First-principles data

* clean Cu2O(111), ordered monolayer of the carboxylic acid C13H23F3O2 (R-COOH → RCOO* + H*, R = 12,12,12-trifluorododecyl, H* on a surface anion), packing density 2.15 molecules/nm², 2 per supercell: rev-vdW-DF2 (remark: not checked against measurements; a non-stoichiometric surface may be more stable; protons moved, so the layer isn't quite the equation's product; includes a rearrangement of the surface) reaction energy per molecule relative to the uncoated surface and gas-phase molecules (negative = favorable) -2.24 eV, SAM formation energy per area vs the unfunctionalized surface and gas-phase precursor (favorable when negative) -4.8 eV/nm²